LDA on r²SCAN+rVV10 geometries run on freestanding ZrO2 membrane with (101) faces and 6 cation layers, derived from the tetragonal P42/nmc polymorph, indexed on a 3.6 × 3.6 × 5.2 Å cell, bare, doped with 1 Al for Zr and 1 F for O per 45 Å² cell, dopants in the second cation layer (remark: not checked against measurements) finished: dopant solution energy per Al atom, referenced to α-Al2O3 and HF consumed and monoclinic ZrO2 and H2O released = 0.102 eV per Al, doping-induced shift of the dopant-side vacuum level relative to the far-side vacuum level = -0.04 eV